Neutral Vac_S (next to 1 Cd and 3 Mg) in Mg₃Cd₄S₄Se₃ (#1) (28-atom cell, from the pure elements) was studied in LDA (remark: doubtful: it includes the strain energy of another functional's geometry), where its formation energy equals 4.03 eV.
L12 TiAl3 (Pm-3m) was studied in PET-OMat-S (machine-learned potential), where its formation energy equals -0.38 eV per atom. Experimentally, TiAl3 (I4/mmm) has a formation enthalpy of -145.2 kJ/mol (from fcc Al and alpha-Ti).
Within r²SCAN, Nb4Co3Ir (Pm) is found to have a density of states within about 0.4 eV of the Fermi level of 0.734 states/eV per atom.
Within r²SCAN, Bi4O4TeS (Cmmm) is found to have an electron effective mass of 0.18 electron masses.
Within HSE06, Mg2ZrIr3 (Cmmm) is found to have a density of states within about 0.4 eV of the Fermi level of 0.216 states/eV per atom.
Within OFR2, Nb_Ta (15-fold site) in Ta₄Cr₃ (#65) (1 in 16) is found to have a density of states within about 0.4 eV of the Fermi level of 0.845 states/eV per atom.
Bi_Si in Li₄Ca₂MgSi₂N₆ (#12) (1 in 4) was studied in evGW@r2SCAN (remark: doubtful), where its calculated widest gap near the Fermi level equals 2.125 eV.
Neutral Vac_Al (next to 4 P) in InAl₃P₂As₂ (#115) (32-atom cell, from the pure elements) was studied in HSE06 (remark: doubtful: it includes the strain energy of another functional's geometry), where its formation energy equals 5.71 eV.
Within HSE06, B_S (6-fold site) in Nb₃S₄ (#176) (1 in 16) is found to have a substitution energy of 2.62 eV.
Within HSE06, In_Sn (next to 2 Si and 2 Sn) in Sn₂GeSi₁₁ (#1) (1 in 4) (remark: doubtful: it includes the strain energy of another functional's geometry) is found to have a substitution energy of -0.14 eV.
Within LDA, the (100) facet of Sc₄SbTe₃ (#139) (11.6 Å film) (remark: doubtful: it includes the strain energy of another functional's geometry) is found to have a surface energy of 0.57 J/m².
Within r2SCAN+SOC, the (101̄0) facet of Ag₅Al (#164) (10.0 Å film) is found to have a density of states within about 0.2 eV of the Fermi level of 0.278 states/eV per atom.
Within r2SCAN+SOC, neutral Bᵢ in Al₅Ge (#65) (36-atom cell) is found to have a density of states within about 0.4 eV of the Fermi level of 0.362 states/eV per atom.
Ba₂ZrSnO₆ (#225) was studied in r²SCAN, where its energy of mixing from BaZrO3 and BaSnO3 in the I4/mcm structure equals -25.56 meV/atom.
Ta_U in UO₃ (#19) (1 in 8) was studied in PBEsol+U, where its net spin moment of the cell equals 1 μB and its largest spin moment on one atom equals 0.538 μB.
Neutral Vac_Hf (site 2 of 2) in Hf₂AsP (#160) (52-atom cell, from the pure elements) was studied in r2SCAN+SOC (remark: doubtful: it includes the strain energy of another functional's geometry), where its formation energy equals 3.46 eV.
HfZrTiPtS8 (P2/m) was studied in r2SCAN+rVV10, where its calculated band gap equals 0.65 eV.
Within HISS, neutral I_Br in a sheet of AcFBrI (36-atom cell) is found to have a calculated widest gap near the Fermi level of 5.059 eV and a calculated gap between filled and empty levels of 5.059 eV.
Within PBEsol, Ba₂SrIn (#82) is found to have an elastic constant C33 of 20.90 GPa, an elastic constant C44 of 5.02 GPa and a Poisson's ratio (Hill average) of 0.389.
Within PBEsol, Sr₄Pb₄S₄Te₃Se (#160) is found to have a formation energy of -1.21 eV per atom.
Within optB88-vdW, the (112̄0) facet of ZrNbCAs (#164) (8.4 Å film) (remark: doubtful: it includes the strain energy of another functional's geometry) is found to have a surface energy of 2.35 J/m².
Neutral Fe_Ge in Ti₆FeGe₂ (#189) (27-atom cell, from the pure elements) was studied in HSE06 (remark: doubtful: it includes the strain energy of another functional's geometry), where its formation energy equals 1.93 eV.
Within HSE06, the (110) facet of Mg₂AuSn (#123) (11.5 Å film) is found to have a work function of 4.02 eV.
Ta4V3C7 (R-3m) was studied in HSE12s, where its density of states within about 0.4 eV of the Fermi level equals 0.341 states/eV per atom.